DFT results

ordered MnSe0.5Te0.5 [P-6m2] by PBE (remark: doubtful) → density of states within about 0.2 eV of the Fermi energy 0.082 states/eV per atom